{"formula": "substrate-free Hf0.5Zr0.5O2 film 5 cation layers thick, cut parallel to the (011) plane of the antipolar Pbca crystal", "case": "10.0 x 5.2 x 5.1 Å reference cell for hkl, interleaved Hf and Zr planes, uncovered surfaces", "xc": "LDA on r2SCAN+rVV10 geometries", "remark": "not checked against measurements", "energy of the uncleaved crystal above the bulk monoclinic phase (space group P21/c) [meV per cation]": 26.8}
{"formula": "a free-standing (001) film of 6 cation layers cut from tetragonal (P42/nmc) HfO2", "case": "indexed on a 3.6 × 3.6 × 5.2 Å cell, with 2 × (O replaced by 2 F) on each face per 25 Å² cell", "xc": "r2SCAN+rVV10", "remark": "not checked against measurements", "energy of the uncleaved crystal above the bulk monoclinic phase (space group P21/c) [meV per cation]": 127.8}